Computed values

We ran PBE on the (112̄0) surface plane of CdSiCTe in P3m1 (film 3.9 angstroms in thickness) and found that its ionization potential is 5.1 eV.
We ran HSE06@PBE on the (112̄0) surface plane of BaCO₃ in R3m (film 10.8 angstroms in thickness) and found that its ionization potential is 6.5 eV.
When the (010) surface plane of Al₂GaP₃ in Cc (film 5.8 angstroms in thickness) is calculated with HSE06@PBE, the ionization potential is 6.0 eV.
We ran HSE06@PBE on a sheet of Ga2SeS in R3m (3 layers) (remark: doubtful) and found that its ionization potential is 5.6 eV.
We ran PBEsol on the (112̄0) surface plane of Zn₃BeS₃Se in R3m (film 3.8 angstroms in thickness) and found that its ionization potential is 6.2 eV.
We ran PBE on the (11-20) surface of PbSnSSe in R3m (4.2 Å film) and found that its ionization potential is 4.7 eV.
When an isolated sheet of InOCl in Pmmn (2-layer slab) is calculated with PBE+D3(BJ), the ionization potential is 7.7 eV.
We ran r2SCAN on the (010) surface plane of orthorhombic CaH₂ (film 5.3 angstroms in thickness) and found that its ionization potential is 4.7 eV.
When the (010) surface plane of TiHfO₄ in Pc (film 9.4 angstroms in thickness) is calculated with vdW-DF-cx, the ionization potential is 7.7 eV.
When the (101) surface of La2O2Te in I4/mmm (3.9 Å film) is calculated with HSE06, the ionization potential is 3.8 eV.
When the (110) surface plane of vacancy-ordered double perovskite PtCs₂Br₆ (film 11.3 angstroms in thickness) is calculated with PBEsol, the ionization potential is 6.3 eV.
Experimentally, SnS2 (P-3m1) has an ionisation energy of 6.44 eV (single crystal, 300 K, slight surface contamination, possible band bending, XPS). We ran optB86b-vdW on an isolated sheet of 4H-SnS₂ (3-layer slab) and found that its ionization potential is 6.8 eV.
When the (101̄0) surface plane of 2H-SiC in P6₃mc (film thickness: 16.1 Å, termination: H) is calculated with HSE06@PBE, the ionization potential is 5.5 eV.
We ran HSE06@PBE on an isolated sheet of ZnSiCl₆ and found that its ionization potential is 8.6 eV.
When an isolated sheet of WSSe in Cm (1 ML) is calculated with r²SCAN+rVV10, the ionization potential is 5.6 eV.
We ran HSE06 on the (11-20) surface of In3P2Sb in P3m1 (6.5 Å film) and found that its ionization potential is 5.4 eV.